Simulation summary

We ran HSE06 hybrid DFT on a sheet of BiSb3Se6 (remark: doubtful: the cells may differ in a second way, such as a distortion that only some of them made, so their differences needn't come from the stated change) and found that its electron affinity is 3.83 eV. When Li2CdZnP2 [R3m] (-2% biaxial strain in the (0001) plane) is calculated with DFT (PBEsol) (remark: doubtful), the static dielectric constant is 16.1.